Simulation summary

At the r²SCAN with semicore states level, an O atom (bonded to 1 Ga and 2 Zn at 1.80 to 1.93 Å) in a-In–Ga–Zn–O with cation ratio In:Ga:Zn = 1:1:2 (quenched, defect-free, sample ID 7) (remark: such values missed their lab check; a learned potential made the glass) shows a ¹⁷O C_Q of -4.46 MHz.
At the LAK on r²SCAN geometries level, an O atom (bonded to 2 In and 2 Zn at 1.94 to 2.40 Å) in a-In–Ga–Zn–O with cation ratio In:Ga:Zn = 3:1:1 (quenched, defect-free, sample ID 8) (remark: such values missed their lab check; a learned potential made the glass) shows a ¹⁷O C_Q of 2.71 MHz.
According to DFT-r2SCAN, an O atom (bonded to 3 In and 1 Zn; 3.85 Å from the defect) at an O vacancy holding one H (charge +1; as H on metal; the missing O was bonded to 3 In; nearest metals In at 1.9 Å, In at 2.0 Å, In at 2.1 Å, Zn at 3.5 Å and In at 3.5 Å) in amorphous ternary oxide containing indium and zinc in a mole ratio of 5 to 1 (remark: such values missed their lab check; a learned potential made the glass) has a ¹⁷O C_Q of -2.27 MHz and an electric field gradient asymmetry parameter of 0.64.
According to LAK on r²SCAN geometries, an O atom (bonded to 3 Ga; 2.71 Å from the defect) at an O vacancy with one H 3.9 Å away (charge -1; as H on metal; the missing O was bonded to 2 Ga and 1 Zn; the metals nearest to the vacant site are Zn at 1.2 Å, Ga at 1.8 Å, Ga at 2.2 Å, Zn at 3.1 Å and Zn at 3.6 Å) in a-In–Ga–Zn–O with cation ratio In:Ga:Zn = 1:3:2 (remark: such values missed their lab check; a learned potential made the glass; metals trap two of the electrons, and in HSE06 such forms are almost never as stable as charge +1; includes a lasting rearrangement of the glass) has a ¹⁷O C_Q of 5.28 MHz.
According to LAK on r²SCAN geometries, an O atom (bonded to 2 In and 2 Zn; 3.64 Å from the defect) (the higher in coupling of 2 such) at an O vacancy with one H 3.2 Å away (charge -1; as H on metal; the missing O was bonded to 1 In, 1 Ga and 1 Zn; the metals nearest to the vacant site are In at 1.7 Å, In at 2.0 Å, In at 2.3 Å, Zn at 2.3 Å and Zn at 3.7 Å) in a-In–Ga–Zn–O with cation ratio In:Ga:Zn = 5:1:6 (remark: such values missed their lab check; a learned potential made the glass; the structure isn't a minimum in HSE06; metals trap two of the electrons, and in HSE06 such forms are almost never as stable as charge +1) has a ¹⁷O C_Q of -3.07 MHz.
At the HSE06 on r²SCAN geometries level, an O atom (bonded to 3 Ga; 2.68 Å from the defect) at interstitial H (charge +1; as a hydroxyl; nearest metals Ga at 2.4 Å, Zn at 2.4 Å, Ga at 2.7 Å, Ga at 2.7 Å and Zn at 2.9 Å) in amorphous ternary oxide containing gallium and zinc in a mole ratio of 1 to 1 (remark: such values missed their lab check; a learned potential made the glass; includes a lasting rearrangement of the glass) shows a ¹⁷O C_Q of 4.23 MHz.
According to r²SCAN with semicore states, an O atom (bonded to 2 Ga and 1 Zn at 1.85 to 2.02 Å) in amorphous ternary oxide containing gallium and zinc in a mole ratio of 5 to 1 (quenched, defect-free, sample ID 8) (remark: such values missed their lab check; a learned potential made the glass) has a ¹⁷O C_Q of 5.56 MHz.
According to HSE06 on r²SCAN geometries, an O atom (bonded to 3 Ga; 2.76 Å from the defect) at an O vacancy holding two H (charge 0; as two H on metals; the missing O was bonded to 3 Ga; nearest metals Ga at 1.8 Å, Ga at 1.9 Å, Ga at 2.0 Å, Ga at 2.8 Å and Ga at 3.2 Å) in Ga2O3 (amorphous) (remark: such values missed their lab check; a learned potential made the glass) has a ¹⁷O C_Q of 5.81 MHz.
At the LAK on r²SCAN geometries level, an O atom (bonded to 2 In and 2 Ga at 1.87 to 2.59 Å) in a-In–Ga–Zn–O with cation ratio In:Ga:Zn = 3:2:1 (quenched, defect-free, sample ID 6) (remark: such values missed their lab check; a learned potential made the glass) shows a ¹⁷O C_Q of 3.17 MHz.
According to r²SCAN with semicore states, an O atom (bonded to 2 Ga and 1 Zn at 1.84 to 1.93 Å) in amorphous In-Ga-Zn oxide (In:Ga:Zn = 1:3:6) (defect-free, quenched sample 7) (remark: such values missed their lab check; a learned potential made the glass) has a ¹⁷O C_Q of 5.99 MHz.
According to LAK on r²SCAN geometries, an O atom (bonded to 3 In and 1 Zn at 2.08 to 2.19 Å) in a-In–Ga–Zn–O with cation ratio In:Ga:Zn = 1:2:1 (quenched, defect-free, sample ID 7) (remark: such values missed their lab check; a learned potential made the glass) has a ¹⁷O C_Q of 4.14 MHz.
According to HSE06 on r²SCAN geometries, an O atom (of a hydroxyl; neighbours Ga at 1.95 Å (which has 4 O), In at 2.23 Å (6 O); H at 0.982 Å; 0.98 Å from the defect) at an O vacancy holding two H (charge +2; as one H on metal and a hydroxyl; the missing O was bonded to 1 In and 2 Ga; nearest metals Ga at 1.8 Å, Ga at 1.9 Å, In at 2.3 Å, Ga at 3.1 Å and Ga at 3.3 Å) in amorphous ternary oxide containing indium and gallium in a mole ratio of 1 to 5 (remark: such values missed their lab check; a learned potential made the glass; the sign means little, as η is near 1) has a ¹⁷O C_Q of 5.73 MHz and an electric field gradient asymmetry parameter of 0.81.
At the DFT-r2SCAN level, an O atom (bonded to 3 In; to 4 In without the defect; 3.41 Å from the defect) at an O vacancy (charge 0; the missing O was bonded to 1 In and 2 Ga; nearest metals Ga at 1.6 Å, In at 1.7 Å, Ga at 2.8 Å, Ga at 3.2 Å and Ga at 3.6 Å) in amorphous In-Ga-Zn oxide (In:Ga:Zn = 2:3:1) (remark: such values missed their lab check; a learned potential made the glass; includes a lasting rearrangement of the glass) shows a ¹⁷O C_Q of 1.91 MHz and an electric field gradient asymmetry parameter of 0.62.
At the DFT-r2SCAN level, an O atom (bonded to 2 Ga and 1 Zn; 3.45 Å from the defect) at an O vacancy (charge 0; the missing O was bonded to 2 Ga and 1 Zn; nearest metals Ga at 1.4 Å, Zn at 1.7 Å, Ga at 1.8 Å, Zn at 3.3 Å and Ga at 3.5 Å) in amorphous ternary oxide containing gallium and zinc in a mole ratio of 2 to 1 (remark: such values missed their lab check; a learned potential made the glass) shows a ¹⁷O C_Q of 5.46 MHz and an electric field gradient asymmetry parameter of 0.62.
At the LAK on r²SCAN geometries level, an O atom (bonded to 3 Ga; 2.55 Å from the defect) at an O vacancy with one H 2.2 Å away (charge -1; as H on metal; the missing O was bonded to 1 In, 1 Ga and 1 Zn; the metals nearest to the vacant site are In at 1.6 Å, Ga at 1.7 Å, Zn at 2.5 Å, Zn at 2.7 Å and Ga at 3.7 Å) in InGaZnO4 (amorphous) (remark: such values missed their lab check; a learned potential made the glass; metals trap two of the electrons, and in HSE06 such forms are almost never as stable as charge +1) shows a ¹⁷O C_Q of 5.33 MHz.
According to LAK on r²SCAN geometries, an O atom (bonded to 3 In at 2.08 to 2.12 Å) in amorphous ternary oxide containing indium and zinc in a mole ratio of 1 to 1 (quenched, defect-free, sample ID 5) (remark: such values missed their lab check; a learned potential made the glass) has a ¹⁷O C_Q of 5.79 MHz.